Simulation summary

When a Zn atom (neighbours O at 1.93, 1.99 and 2.09 Å; H at 1.68 Å; nearest metal Ga at 3.09 Å; 1.68 Å from the defect) at interstitial H (charge -1; as H on metal; nearest metals Zn at 1.7 Å, Ga at 1.7 Å, Zn at 2.7 Å, Ga at 3.2 Å and Ga at 3.2 Å) in non-crystalline InGaZnO4 is calculated with LAK on r²SCAN geometries (remark: such values missed their lab check; a learned potential made the glass; usually not the lowest form at this charge; the sign means little, as η is near 1), the ⁶⁷Zn quadrupolar coupling constant C_Q is -15.6 MHz and the electric field gradient asymmetry parameter is 0.97.